DFT results

With SOGGA, we obtain for orthorhombic W2MoCo3(110) (space group Pmm2, No. 25) (d_slab = 4.3 Å) a vacuum work function of 4.75 eV.
With GGA-PBEsol, we obtain for monoclinic Y3CoTe(010) (space group P21/m, No. 11) (d_slab = 3.9 Å) a vacuum work function of 2.80 eV.
With r²SCAN, we obtain for tetragonal La5YAg4(110) (space group P4/mmm, No. 123) (d_slab = 5.3 Å) a vacuum work function of 2.80 eV.
With vdW-DF3-opt1, we obtain for the (11-20) surface of SrZn2In (space group R3m) (6.6 Å film) a vacuum work function of 3.56 eV.
Measurements on Mo2C (phase not stated) find a work function of 4.74 eV. With r²SCAN, we obtain for a (010)-oriented surface of orthorhombic Mo2C (dimolybdenum carbide) (space group Pnnm, No. 58) (d_slab = 13.0 Å) a vacuum work function of 3.71 eV.
Calculations on tetragonal SrCuNiP2(100) (space group I-4m2, No. 119) (d_slab = 10.0 Å) with DFT-LDA yield a vacuum work function of 3.70 eV.
With BEEF-vdW, we obtain for monoclinic ordered InP0.5Sb0.5(010) (space group P21/m, No. 11) (d_slab = 11.0 Å) a vacuum work function of 4.37 eV.
Calculations on an ultrathin sheet of trigonal Pd2Te2SeS (space group P3m1, No. 156) (3L) with HISS (remark: doubtful) yield a vacuum work function of 6.51 eV.
Calculations on tetragonal InBi3Te4(100) (space group I4/mmm, No. 139) (d_slab = 12.8 Å) with HSE03 yield a vacuum work function of 4.14 eV.
With HSE, we obtain for hexagonal Ti2RuAl3(10-10) (space group P63/mmc, No. 194) (d_slab = 13.2 Å) a vacuum work function of 3.92 eV.
With BLYP, we obtain for trigonal MgAu2AgAl2(10-10) (space group P-3m1, No. 164) (d_slab = 3.9 Å) a vacuum work function of 3.65 eV.
Calculations on cubic MgScIrNi(110) (space group F-43m, No. 216) (d_slab = 6.6 Å) with vdW-DF3-opt2 yield a vacuum work function of 4.29 eV.
With r²SCAN, we obtain for monoclinic LaZrTe3(001) (space group C2/m, No. 12) (d_slab = 9.4 Å) a vacuum work function of 4.53 eV.
With TASK, we obtain for orthorhombic Ca3Mg2Ga(100) (space group Cmmm, No. 65) (d_slab = 8.0 Å) a vacuum work function of 2.81 eV.
Calculations on tetragonal Ti5Mn4Co(110) (space group P4/mmm, No. 123) (d_slab = 6.2 Å) with GGA-PBEsol (remark: doubtful) yield a vacuum work function of 4.58 eV.
With r²SCAN+SOC, we obtain for tetragonal Pt2Ag3(101) (space group I4/mmm, No. 139) (d_slab = 5.5 Å) a vacuum work function of 4.71 eV.